DFT results

hybrid DFT (HSE06) predicts that an As(O) center in tetragonal perovskite barium titanium oxide (lattice site of multiplicity 1 and Wyckoff letter b, bonded to 2 Ti, bond lengths averaging 2.05 Å) (remark: the perfect host is probably unstable at 0 K) has a nearest-neighbour As–Ti distance, charge state -1 of 2.23 Å and an off-centre displacement of the As atom at charge -1 of 0.11 Å.